Calculated properties

monoclinic Y₃Zn₂Al₇ [C2/m], Lu-on-Y substitution (16-fold site), 1 in 9 / HSE06 / density of states within about 0.4 eV of the Fermi level: 0.292 states/eV per atom